Task: estimate the r2SCAN+D3(BJ)-ATM result for the (010) surface of VWAsP (Pmn21) (11.4 Å film).
Answer: surface formation energy 2.39 J m-2

Q: What does DFT (r2SCAN) give for the MnPdS₂ (112̄0) surface (R3̄m) (9.3 Å film)?
A: The surface formation energy is 0.48 J m-2.